At the r²SCAN level, interstitial O in amorphous In-Ga-O with an In/Ga atomic ratio of 1/2 (site with a peroxo group for q = 0, binding Ga (1.95 Å) and In (2.25 Å) through one O, Ga (1.97 Å) and In (2.30 Å) through the other) (remark: a learned potential made the glass; not checked against measurements, and a related check on crystals missed; one site in one model; includes a lasting rearrangement of the glass) shows a (0/2−) CTL above the VBM of 0.62 eV.